Simulation summary

wurtzite aluminum nitride [P63mc], Li(Al)–Li(Al), charge -1, spin 1/2, about C1 symmetry, nucleus: Al with 4 N at 1.86 to 1.95 Å, 1.95 Å from the atom with the most spin by PBEsol on HSE06 geometries (remark: the ground state is unsure) -> e²qQ/h of ²⁷Al 7.74 MHz, net spin within the atom's Voronoi cell 0.007 electrons
theta-Al2O3 [C2/m], F on O's site next to F on O's site, charge +1, spin 1/2, on the O site with 3 Al at a mean 1.83 Å and the O site with 3 Al at a mean 1.79 Å, about C1 symmetry, nucleus: Al with 3 O at 1.75 to 1.80 Å and 1 F at 1.98 Å, 2.71 Å from the atom with the most spin by DD-PBE0 on HSE06 geometries (remark: this charge is never the stable one) -> e²qQ/h of ²⁷Al 17.8 MHz, net spin within the atom's Voronoi cell 0.239 electrons